| formula | symmetry | functional | remark | result |
|---|---|---|---|---|
| CaPb3S4 | Cmmm | r2SCAN shifted to the HSE06 gap+SOC | - | computed E_onset − Eg 0.04 eV; E_onset (direct absorption, α = 10/μm) 1.66 eV; 589 nm absorption coefficient due to k-conserving transitions 18 per μm; ideal solar cell efficiency for a 0.5 μm thick absorber with direct absorption only 7.0 % |
| aluminum telluride | Cc | r2SCAN+rVV10 shifted to the HSE06 gap | - | computed E_onset − Eg 0.39 eV; E_onset (direct absorption, α = 10/μm) 2.95 eV; 589 nm absorption coefficient due to k-conserving transitions 0.00 per μm; ideal solar cell efficiency for a 0.5 μm thick absorber with direct absorption only 10.0 % |
| ordered CuTe0.5Se1.5 | Cc | r2SCAN shifted to the HSE06 gap | - | computed E_onset − Eg 0.40 eV; E_onset (direct absorption, α = 10/μm) 1.62 eV; 589 nm absorption coefficient due to k-conserving transitions 38 per μm; ideal solar cell efficiency for a 0.5 μm thick absorber with direct absorption only 21.1 % |
| YIn2IO8 | Cmmm | r2SCAN shifted to the HSE06 gap | - | computed E_onset − Eg 1.05 eV; E_onset (direct absorption, α = 10/μm) 4.06 eV; 589 nm absorption coefficient due to k-conserving transitions 0.70 per μm; ideal solar cell efficiency for a 0.5 μm thick absorber with direct absorption only 12.7 % |
| CuCrZrS4 | P2/m | r2SCAN shifted to the HSE06 gap | - | computed E_onset − Eg 0.04 eV; E_onset (direct absorption, α = 10/μm) 1.68 eV; 589 nm absorption coefficient due to k-conserving transitions 31 per μm; ideal solar cell efficiency for a 0.5 μm thick absorber with direct absorption only 28.0 % |
| Cu3P11 | Cm | r2SCAN shifted to the HSE06 gap | - | computed E_onset − Eg 0.50 eV; E_onset (direct absorption, α = 10/μm) 2.36 eV; 589 nm absorption coefficient due to k-conserving transitions 3.1 per μm; ideal solar cell efficiency for a 0.5 μm thick absorber with direct absorption only 17.2 % |
| ScP2O7 | P2_1 | r2SCAN shifted to the HSE06 gap | - | computed E_onset − Eg 0.18 eV; E_onset (direct absorption, α = 10/μm) 0.61 eV; ideal solar cell efficiency for a 0.5 μm thick absorber with direct absorption only 7.2 % |
| Se2S | P21 | r2SCAN+rVV10 shifted to the HSE06 gap | - | computed E_onset − Eg 0.04 eV; E_onset (direct absorption, α = 10/μm) 2.77 eV; 589 nm absorption coefficient due to k-conserving transitions 0.00 per μm; ideal solar cell efficiency for a 0.5 μm thick absorber with direct absorption only 16.5 % |
| vanadium disulfide | R3m | r2SCAN+rVV10 shifted to the HSE06 gap | - | computed E_onset − Eg 0.25 eV; E_onset (direct absorption, α = 10/μm) 1.45 eV; 589 nm absorption coefficient due to k-conserving transitions 25 per μm; ideal solar cell efficiency for a 0.5 μm thick absorber with direct absorption only 19.0 % |
| VHBr4 | C2/c | r2SCAN+U+rVV10 shifted to the HSE06 gap | - | computed E_onset − Eg 0.02 eV; E_onset (direct absorption, α = 10/μm) 2.51 eV; 589 nm absorption coefficient due to k-conserving transitions 0.00 per μm; ideal solar cell efficiency for a 0.5 μm thick absorber with direct absorption only 13.2 % |
| K5NpO4(O2)2 | I-4 | r2SCAN shifted to the HSE06 gap+SOC | - | computed E_onset − Eg 0.01 eV; E_onset (direct absorption, α = 10/μm) 2.66 eV; 589 nm absorption coefficient due to k-conserving transitions 0.00 per μm; ideal solar cell efficiency for a 0.5 μm thick absorber with direct absorption only 11.5 % |
| Cs2PdPu3O12 | C2/m | r2SCAN shifted to the HSE06 gap | - | computed E_onset − Eg 0.45 eV; E_onset (direct absorption, α = 10/μm) 1.43 eV; 589 nm absorption coefficient due to k-conserving transitions 24 per μm; ideal solar cell efficiency for a 0.5 μm thick absorber with direct absorption only 19.5 % |
| barium uranate(IV) | Imma | r2SCAN+U shifted to the HSE06 gap | - | computed E_onset − Eg 0.36 eV; E_onset (direct absorption, α = 10/μm) 4.29 eV; 589 nm absorption coefficient due to k-conserving transitions 0.00 per μm; ideal solar cell efficiency for a 0.5 μm thick absorber with direct absorption only 3.5 % |
| K10O3Br4 | I4/mmm | r2SCAN+rVV10 shifted to the HSE06 gap | - | computed E_onset − Eg 0.12 eV; E_onset (direct absorption, α = 10/μm) 5.59 eV; 589 nm absorption coefficient due to k-conserving transitions 0.00 per μm; ideal solar cell efficiency for a 0.5 μm thick absorber with direct absorption only 14.7 % |
| PrPdI | P-3m1 | r2SCAN+rVV10 shifted to the HSE06 gap | 4f levels left out | computed E_onset − Eg 0.11 eV; E_onset (direct absorption, α = 10/μm) 0.99 eV; 589 nm absorption coefficient due to k-conserving transitions 15 per μm; ideal solar cell efficiency for a 0.5 μm thick absorber with direct absorption only 23.4 % |
| CaPaUS6 | P-31c | r2SCAN+rVV10 shifted to the HSE06 gap | - | computed E_onset − Eg 0.46 eV; E_onset (direct absorption, α = 10/μm) 3.28 eV; 589 nm absorption coefficient due to k-conserving transitions 0.00 per μm; ideal solar cell efficiency for a 0.5 μm thick absorber with direct absorption only 7.9 % |
| BaZrTe3 | Pnma | r2SCAN+rVV10 shifted to the HSE06 gap | - | computed E_onset − Eg 0.03 eV; E_onset (direct absorption, α = 10/μm) 1.55 eV; 589 nm absorption coefficient due to k-conserving transitions 28 per μm; ideal solar cell efficiency for a 0.5 μm thick absorber with direct absorption only 5.6 % |
| K2BaBr6 | P-1 | r2SCAN+rVV10 shifted to the HSE06 gap | - | computed E_onset − Eg 0.00 eV; E_onset (direct absorption, α = 10/μm) 3.07 eV; 589 nm absorption coefficient due to k-conserving transitions 0.00 per μm; ideal solar cell efficiency for a 0.5 μm thick absorber with direct absorption only 3.8 % |
| CsCeReN4 | P21/m | r2SCAN shifted to the HSE06 gap | - | computed E_onset − Eg 0.07 eV; E_onset (direct absorption, α = 10/μm) 2.57 eV; 589 nm absorption coefficient due to k-conserving transitions 0.00 per μm; ideal solar cell efficiency for a 0.5 μm thick absorber with direct absorption only 12.8 % |
| AgInSnSe3 | Cmcm | r2SCAN+rVV10 shifted to the HSE06 gap | - | computed E_onset − Eg 0.52 eV; E_onset (direct absorption, α = 10/μm) 2.06 eV; 589 nm absorption coefficient due to k-conserving transitions 14 per μm; ideal solar cell efficiency for a 0.5 μm thick absorber with direct absorption only 22.2 % |
| AgFe2Cl6 | C2 | r2SCAN+U+rVV10 shifted to the HSE06 gap | - | computed E_onset − Eg 0.37 eV; E_onset (direct absorption, α = 10/μm) 2.44 eV; 589 nm absorption coefficient due to k-conserving transitions 1.7 per μm; ideal solar cell efficiency for a 0.5 μm thick absorber with direct absorption only 16.3 % |
| La2AgGaS5 | Cmc21 | r2SCAN shifted to the HSE06 gap | - | computed E_onset − Eg 0.11 eV; E_onset (direct absorption, α = 10/μm) 3.40 eV; 589 nm absorption coefficient due to k-conserving transitions 0.00 per μm; ideal solar cell efficiency for a 0.5 μm thick absorber with direct absorption only 16.6 % |
| BaBe2N2 | I4/mcm | r2SCAN shifted to the HSE06 gap | - | computed E_onset − Eg 0.78 eV; E_onset (direct absorption, α = 10/μm) 3.40 eV; 589 nm absorption coefficient due to k-conserving transitions 0.00 per μm; ideal solar cell efficiency for a 0.5 μm thick absorber with direct absorption only 5.6 % |
| Rb3CeY2Te6 | C2/m | r2SCAN+rVV10 shifted to the HSE06 gap | - | computed E_onset − Eg 1.52 eV; E_onset (direct absorption, α = 10/μm) 4.12 eV; 589 nm absorption coefficient due to k-conserving transitions 0.00 per μm; ideal solar cell efficiency for a 0.5 μm thick absorber with direct absorption only 1.9 % |
| cerium tetrabromide | C2/m | r2SCAN+rVV10 shifted to the HSE06 gap | - | computed E_onset − Eg 0.05 eV; E_onset (direct absorption, α = 10/μm) 2.18 eV; 589 nm absorption coefficient due to k-conserving transitions 1.9 per μm; ideal solar cell efficiency for a 0.5 μm thick absorber with direct absorption only 20.4 % |
| KInSiSe2S | C2/m | r2SCAN+rVV10 shifted to the HSE06 gap | - | computed E_onset − Eg 0.37 eV; E_onset (direct absorption, α = 10/μm) 2.59 eV; 589 nm absorption coefficient due to k-conserving transitions 0.00 per μm; ideal solar cell efficiency for a 0.5 μm thick absorber with direct absorption only 13.2 % |
| Li2FeV(P2O7)2 | P1 | r2SCAN+U shifted to the HSE06 gap | - | computed E_onset − Eg 0.13 eV; E_onset (direct absorption, α = 10/μm) 4.55 eV; 589 nm absorption coefficient due to k-conserving transitions 0.00 per μm; ideal solar cell efficiency for a 0.5 μm thick absorber with direct absorption only 6.1 % |
| FeO(SO4) | C2/c | r2SCAN+U shifted to the HSE06 gap | - | computed E_onset − Eg 0.08 eV; E_onset (direct absorption, α = 10/μm) 2.03 eV; ideal solar cell efficiency for a 0.5 μm thick absorber with direct absorption only 23.6 % |
| ThPu2O6 | P-3m1 | r2SCAN shifted to the HSE06 gap | - | computed E_onset − Eg 0.71 eV; E_onset (direct absorption, α = 10/μm) 2.99 eV; 589 nm absorption coefficient due to k-conserving transitions 0.00 per μm; ideal solar cell efficiency for a 0.5 μm thick absorber with direct absorption only 3.7 % |
| Mg2NF | R-3m | r2SCAN shifted to the HSE06 gap | - | computed E_onset − Eg 0.05 eV; E_onset (direct absorption, α = 10/μm) 4.91 eV; 589 nm absorption coefficient due to k-conserving transitions 1.2 per μm; ideal solar cell efficiency for a 0.5 μm thick absorber with direct absorption only 18.1 % |
| In3UCl7 | Cm | r2SCAN+U shifted to the HSE06 gap | - | computed E_onset − Eg 0.40 eV; E_onset (direct absorption, α = 10/μm) 3.67 eV; 589 nm absorption coefficient due to k-conserving transitions 0.00 per μm; ideal solar cell efficiency for a 0.5 μm thick absorber with direct absorption only 10.9 % |
| KHfS2F | P21/m | r2SCAN shifted to the HSE06 gap | - | computed E_onset − Eg 0.36 eV; E_onset (direct absorption, α = 10/μm) 3.19 eV; 589 nm absorption coefficient due to k-conserving transitions 0.00 per μm; ideal solar cell efficiency for a 0.5 μm thick absorber with direct absorption only 3.6 % |